* Rb2K2SeSO6 (P3m1): r2SCAN meta-GGA (remark: doubtful: the cell and its end members may not have kept one structure) formation energy referenced to the P3m1 phases of K4SeSO6 and Rb4SeSO6 -3.664 meV/atom